First-principles data

(100) tetragonal Ba2InO3F surface (space group P4/nmm), 10.4-Å-thick slab / optPBE-vdW / ionization potential: 4.3 eV
trigonal In3AlAsSb3 (space group P3m1), neutral In_{Sb} defect (site 3 of 3), simulation box of 32 atoms / r²SCAN / average displacement of first-nearest-neighbor atoms away from the defect site: 0.001 Å / largest host-atom relaxation distance: 0.106 Å